Formula  Case  Method  Minimum interatomic separation between Zr and H [Å]  Minimum interatomic separation between Zr and C [Å]
gaseous ZrH(iPr)3⁺  doublet, rearranged, cation of: hydridotriisopropylzirconium  ωB97X-D3(BJ)  1.847  2.168